Simulation summary

Ge5Si3 (P3m1), -3.6% uniaxial strain along [0001] / Tersoff (force field) / volume per atom: 21.1 A^3/atom